crystal, case, method, remark, shortest bond length Ti-O [Å], longest bond length Ti-O [Å], bond length Ti-O (to the adsorbate) [Å]
"hydroxylated anatase TiO2(001), with 4.7 terminal OH per nm²", "surface Ti atom (bonded to 5 O, and to O of the adsorbate; 1.6 Å below the adsorbate-free surface's top heavy atom) beside the adsorbed product of the step OH* + HCOOH → O2CH* + H2O, coverage 0.78 per nm²", r2SCAN+rVV10, the real surface's full reconstruction is left out; the product may have lower forms, 1.85, 2.04, 2.03